First-principles data

At the PET-OMat-S (machine-learned potential) level, Mg3Rh2CuIn3 in P-62m shows a Voigt–Reuss–Hill shear modulus of 35.31 GPa, a VRH Young's modulus of 92.92 GPa, a C<sub>11</sub> of 143.9 GPa, a C<sub>12</sub> of 67.35 GPa, a C<sub>13</sub> of 65.89 GPa and a C<sub>33</sub> of 91.77 GPa.
According to PET-OMAD-S (machine-learned potential), monoclinic Hg<sub>2</sub>Sn<sub>2</sub>BiAs<sub>3</sub> in C2, no. 5 has a Voigt–Reuss–Hill shear modulus of 14.13 GPa, a VRH Young's modulus of 37.06 GPa, a highest Gamma-point phonon wavenumber of the calculated cell of 208.8 1/cm, an energy of mixing ΔE<sub>mix</sub> (reference states: HgSnAs<sub>2</sub> and HgSnBi<sub>2</sub>, both in space group I-42d) of 11.34 meV atom⁻¹, a Poisson's ratio ν<sub>H</sub> in the Hill approximation of 0.311 and a polycrystalline longitudinal sound velocity of 2.611 km s⁻¹.
According to PET-OMAD-S (machine-learned potential), Ge3SiO8 in Pmmm has a Voigt–Reuss–Hill shear modulus of 136.7 GPa, a VRH Young's modulus of 344.3 GPa, a Poisson's ratio ν<sub>H</sub> in the Hill approximation of 0.259, a polycrystalline longitudinal sound velocity of 8.564 km s⁻¹, a polycrystalline shear wave velocity of 4.882 km s⁻¹ and an elastic-constant Debye temperature T<sub>D</sub> of 776.0 K.
At the DFT (PBEsol) level, hexagonal CaRh<sub>3</sub>GaGe in P-6m2, no. 187 shows a Voigt–Reuss–Hill shear modulus of 76.12 GPa, a VRH Young's modulus of 194.9 GPa, a C<sub>11</sub> of 220.9 GPa, a C<sub>12</sub> of 75.68 GPa, a C<sub>13</sub> of 119.5 GPa and a C<sub>33</sub> of 295.9 GPa.
At the MACE-MPA-0 (machine-learned potential) level, Ta5Pt in Cmmm shows a Voigt–Reuss–Hill shear modulus of 61.14 GPa, a VRH Young's modulus of 168.2 GPa, a Poisson's ratio ν<sub>H</sub> in the Hill approximation of 0.375, a polycrystalline longitudinal sound velocity of 4.226 km s⁻¹, a polycrystalline shear wave velocity of 1.890 km s⁻¹ and an elastic-constant Debye temperature T<sub>D</sub> of 243.2 K.
At the rVV10 level, monoclinic ZrPtSSe<sub>3</sub> in Pm, no. 6 shows a Voigt–Reuss–Hill shear modulus of 21.24 GPa, a VRH Young's modulus of 54.18 GPa and a Poisson's ratio ν<sub>H</sub> in the Hill approximation of 0.275.
According to MACE-MPA-0 (machine-learned potential), orthorhombic Mg<sub>2</sub>ZnSn<sub>3</sub>O<sub>6</sub> in Fmm2, no. 42 has a Voigt–Reuss–Hill shear modulus of 24.29 GPa, a VRH Young's modulus of 65.91 GPa, a highest Gamma-point phonon wavenumber of the calculated cell of 527.9 1/cm, an energy of mixing ΔE<sub>mix</sub> (reference states: MgSnO<sub>2</sub> and ZnSnO<sub>2</sub>, both in space group I4mm) of 4.666 meV atom⁻¹, a Poisson's ratio ν<sub>H</sub> in the Hill approximation of 0.357 and a polycrystalline longitudinal sound velocity of 4.882 km s⁻¹.
According to DFT (PBEsol), monoclinic ordered Ga<sub>0.4</sub>Al<sub>0.6</sub>Sb in C2, no. 5 has a Voigt–Reuss–Hill shear modulus of 29.73 GPa, a VRH Young's modulus of 75.19 GPa, a Poisson's ratio ν<sub>H</sub> in the Hill approximation of 0.264, an empirical Vickers hardness estimate of 4.490 GPa and a polycrystalline longitudinal sound velocity of 4.425 km s⁻¹.
At the GFN1-xTB (tight binding) level, orthorhombic Ga<sub>4</sub>AlP<sub>4</sub>Sb in Imm2, no. 44 shows a Voigt–Reuss–Hill shear modulus of 34.71 GPa, a VRH Young's modulus of 89.04 GPa, a Poisson's ratio ν<sub>H</sub> in the Hill approximation of 0.283, an empirical Vickers hardness estimate of 5.241 GPa, a polycrystalline longitudinal sound velocity of 5.380 km s⁻¹ and a polycrystalline shear wave velocity of 2.961 km s⁻¹.
At the MACE-MPA-0 (machine-learned potential) level, cubic SrZn<sub>3</sub>O<sub>4</sub> in Pm-3m, no. 221 shows a Voigt–Reuss–Hill shear modulus of 69.48 GPa, a VRH Young's modulus of 178.4 GPa, a C<sub>11</sub> of 222.0 GPa, a C<sub>12</sub> of 95.62 GPa, a C<sub>44</sub> of 74.03 GPa and a Poisson's ratio ν<sub>H</sub> in the Hill approximation of 0.284.
According to MACE-MPA-0 (machine-learned potential), tetragonal LiZn<sub>2</sub>GaO<sub>4</sub> in I-42m, no. 121 has a Voigt–Reuss–Hill shear modulus of 47.39 GPa, a VRH Young's modulus of 124.3 GPa, a C<sub>11</sub> of 140.7 GPa, a C<sub>12</sub> of 89.23 GPa, a C<sub>13</sub> of 95.99 GPa and a C<sub>33</sub> of 142.7 GPa.
At the DFT (PBEsol) level, BaYO2Cl in P4mm, #99 shows a Voigt–Reuss–Hill shear modulus of 19.88 GPa, a VRH Young's modulus of 52.56 GPa, a C<sub>11</sub> of 103.6 GPa, a C<sub>12</sub> of 48.63 GPa and a C<sub>13</sub> of 36.52 GPa.
At the SevenNet-l3i5 (machine-learned potential) level, silver zinc titanium telluride (Ag2ZnTiTe4) in I-4, #82 shows a Voigt–Reuss–Hill shear modulus of 9.52 GPa, a VRH Young's modulus of 26.42 GPa, a C<sub>11</sub> of 47.03 GPa, a C<sub>12</sub> of 34.84 GPa, a C<sub>13</sub> of 35.69 GPa and a C<sub>33</sub> of 47.01 GPa.
According to PET-MAD-S 1.6 (machine-learned potential), V6MoRh in Cmmm has a Voigt–Reuss–Hill shear modulus of 61.39 GPa, a VRH Young's modulus of 164.9 GPa, a Poisson's ratio ν<sub>H</sub> in the Hill approximation of 0.344, a polycrystalline longitudinal sound velocity of 5.774 km s⁻¹, a polycrystalline shear wave velocity of 2.818 km s⁻¹ and an elastic-constant Debye temperature T<sub>D</sub> of 395.4 K.
At the SevenNet-0 (machine-learned potential) level, trigonal Th<sub>2</sub>NBiO in P3m1, no. 156 shows a Voigt–Reuss–Hill shear modulus of 33.00 GPa, a VRH Young's modulus of 89.78 GPa, a C<sub>11</sub> of 147.0 GPa, a C<sub>12</sub> of 91.80 GPa, a C<sub>13</sub> of 82.15 GPa and a C<sub>33</sub> of 158.1 GPa.
At the PET-OMat-S (machine-learned potential) level, Ag2B2Te3Se in C2 shows a Voigt–Reuss–Hill shear modulus of 23.27 GPa, a VRH Young's modulus of 61.31 GPa, a highest Gamma-point phonon wavenumber of the calculated cell of 526.5 1/cm, a Poisson's ratio ν<sub>H</sub> in the Hill approximation of 0.317, a polycrystalline longitudinal sound velocity of 3.735 km s⁻¹ and a polycrystalline shear wave velocity of 1.932 km s⁻¹.
At the DFT (PBEsol) level, trigonal La<sub>4</sub>Lu<sub>2</sub>O<sub>9</sub> in P3m1, no. 156 shows a Voigt–Reuss–Hill shear modulus of 33.06 GPa, a VRH Young's modulus of 91.52 GPa, a C<sub>11</sub> of 214.9 GPa, a C<sub>12</sub> of 148.2 GPa and a C<sub>13</sub> of 90.43 GPa.
At the rev-vdW-DF2 level, trigonal GaAsSiTe in P3m1, no. 156 shows a Voigt–Reuss–Hill shear modulus of 20.02 GPa, a VRH Young's modulus of 49.28 GPa, a C<sub>11</sub> of 99.99 GPa, a C<sub>12</sub> of 22.27 GPa, a C<sub>13</sub> of 18.13 GPa and a C<sub>33</sub> of 23.84 GPa.
At the PET-OMat-S (machine-learned potential) level, orthorhombic MgHg<sub>2</sub>ZnTe<sub>2</sub>S<sub>2</sub> in Fmm2, no. 42 shows a Voigt–Reuss–Hill shear modulus of 16.40 GPa, a VRH Young's modulus of 43.67 GPa, a highest Gamma-point phonon wavenumber of the calculated cell of 289.5 1/cm, an energy of mixing ΔE<sub>mix</sub> (reference states: MgHg<sub>2</sub>ZnS<sub>4</sub> and MgHg<sub>2</sub>ZnTe<sub>4</sub>, both in space group I-42m) of 37.80 meV atom⁻¹, a Poisson's ratio ν<sub>H</sub> in the Hill approximation of 0.332 and a polycrystalline longitudinal sound velocity of 3.347 km s⁻¹.
At the MACE-MPA-0 (machine-learned potential) level, orthorhombic BaLaNi<sub>2</sub>Ru<sub>2</sub>Ge<sub>4</sub> in C222, no. 21 shows a Voigt–Reuss–Hill shear modulus of 32.40 GPa, a VRH Young's modulus of 83.23 GPa, a Poisson's ratio ν<sub>H</sub> in the Hill approximation of 0.284, a polycrystalline longitudinal sound velocity of 3.792 km s⁻¹, a polycrystalline shear wave velocity of 2.082 km s⁻¹ and an elastic-constant Debye temperature T<sub>D</sub> of 255.9 K.
At the MACE-MPA-0 (machine-learned potential) level, monoclinic Tl<sub>2</sub>Li<sub>3</sub>I<sub>5</sub> in C2/m, no. 12 shows a Voigt–Reuss–Hill shear modulus of 5.71 GPa, a VRH Young's modulus of 14.75 GPa, a highest Gamma-point phonon wavenumber of the calculated cell of 293.1 1/cm, a Poisson's ratio ν<sub>H</sub> in the Hill approximation of 0.293, a polycrystalline longitudinal sound velocity of 1.986 km s⁻¹ and a polycrystalline shear wave velocity of 1.075 km s⁻¹.
According to SevenNet-0 (machine-learned potential), tetragonal NbRh<sub>3</sub>In<sub>2</sub> in P4/mmm, no. 123 (remark: doubtful: it relaxed to a cell whose proportions differ from the given one's by over 8%) has a Voigt–Reuss–Hill shear modulus of 21.97 GPa, a VRH Young's modulus of 62.89 GPa, a C<sub>11</sub> of 171.4 GPa, a C<sub>12</sub> of 158.1 GPa, a C<sub>13</sub> of 147.0 GPa and a C<sub>33</sub> of 149.1 GPa.
According to DFT (PBEsol), monoclinic GaAl<sub>3</sub>As<sub>2</sub>BiSb in Cm, no. 8 has a Voigt–Reuss–Hill shear modulus of 30.94 GPa, a VRH Young's modulus of 78.61 GPa, a highest Gamma-point phonon wavenumber of the calculated cell of 345.9 1/cm, an energy of mixing ΔE<sub>mix</sub> (reference states: GaAl<sub>3</sub>As<sub>2</sub>Sb<sub>2</sub> and GaAl<sub>3</sub>As<sub>2</sub>Bi<sub>2</sub>, both in space group Cm) of 2.372 meV atom⁻¹, a Poisson's ratio ν<sub>H</sub> in the Hill approximation of 0.270 and a polycrystalline longitudinal sound velocity of 4.450 km s⁻¹.
At the MACE-MPA-0 (machine-learned potential) level, hexagonal CaYPd<sub>4</sub>Ga<sub>2</sub> in P-6m2, no. 187 shows a Voigt–Reuss–Hill shear modulus of 32.45 GPa, a VRH Young's modulus of 84.63 GPa, a C<sub>11</sub> of 133.2 GPa, a C<sub>12</sub> of 68.69 GPa, a C<sub>13</sub> of 43.84 GPa and a C<sub>33</sub> of 90.58 GPa.
At the PET-OMAD-S (machine-learned potential) level, GaAl7N4As4 in R3m shows a Voigt–Reuss–Hill shear modulus of 24.92 GPa, a VRH Young's modulus of 69.04 GPa, a C<sub>11</sub> of 129.7 GPa, a C<sub>12</sub> of 78.20 GPa, a C<sub>13</sub> of 70.37 GPa and a C<sub>33</sub> of 226.2 GPa.
At the PET-MAD-S 1.6 (machine-learned potential) level, orthorhombic TiMoRuPt in Pmmm, no. 47 shows a Voigt–Reuss–Hill shear modulus of 88.30 GPa, a VRH Young's modulus of 235.1 GPa, a Poisson's ratio ν<sub>H</sub> in the Hill approximation of 0.331, a polycrystalline longitudinal sound velocity of 5.343 km s⁻¹, a polycrystalline shear wave velocity of 2.683 km s⁻¹ and an elastic-constant Debye temperature T<sub>D</sub> of 364.2 K.
According to DFT (PBEsol), cubic V<sub>6</sub>PtCd in Pm-3, no. 200 has a Voigt–Reuss–Hill shear modulus of 88.24 GPa, a VRH Young's modulus of 231.1 GPa, a C<sub>11</sub> of 366.5 GPa, a C<sub>12</sub> of 119.8 GPa, a C<sub>44</sub> of 70.33 GPa and a Poisson's ratio ν<sub>H</sub> in the Hill approximation of 0.309.
According to DFT-LDA, zinc-blende Si<sub>0.5</sub>Ge<sub>0.5</sub> (at 4.5 GPa) has a Voigt–Reuss–Hill shear modulus of 60.04 GPa, a VRH Young's modulus of 151.1 GPa, a C<sub>11</sub> of 162.2 GPa, a C<sub>12</sub> of 75.05 GPa and a C<sub>44</sub> of 74.44 GPa.
According to PET-OMat-S (machine-learned potential), In2GaSb3 in P3m1 has a Voigt–Reuss–Hill shear modulus of 18.78 GPa, a VRH Young's modulus of 48.29 GPa, a C<sub>11</sub> of 66.21 GPa, a C<sub>12</sub> of 25.62 GPa, a C<sub>13</sub> of 20.00 GPa and a C<sub>33</sub> of 74.40 GPa.
At the MACE-MPA-0 (machine-learned potential) level, trigonal Ba<sub>3</sub>SrTa<sub>2</sub>Se<sub>9</sub> in P-3m1, no. 164 shows a Voigt–Reuss–Hill shear modulus of 15.18 GPa, a VRH Young's modulus of 39.43 GPa, a C<sub>11</sub> of 58.51 GPa, a C<sub>12</sub> of 27.12 GPa, a C<sub>13</sub> of 20.18 GPa and a C<sub>33</sub> of 46.09 GPa.
According to GFN1-xTB (tight binding), tetragonal Al<sub>4</sub>P<sub>2</sub>AsSb in P-42m, no. 111 has a Voigt–Reuss–Hill shear modulus of 19.05 GPa, a VRH Young's modulus of 51.53 GPa, a C<sub>11</sub> of 85.43 GPa, a C<sub>12</sub> of 48.75 GPa, a C<sub>13</sub> of 43.99 GPa and a C<sub>33</sub> of 80.14 GPa.
At the MACE-MPA-0 (machine-learned potential) level, orthorhombic ordered Hf<sub>0.75</sub>Zr<sub>0.25</sub>N in Pmmm, no. 47 shows a Voigt–Reuss–Hill shear modulus of 127.7 GPa, a VRH Young's modulus of 331.2 GPa, a Poisson's ratio ν<sub>H</sub> in the Hill approximation of 0.297, a polycrystalline longitudinal sound velocity of 6.066 km s⁻¹, a polycrystalline shear wave velocity of 3.261 km s⁻¹ and an elastic-constant Debye temperature T<sub>D</sub> of 476.1 K.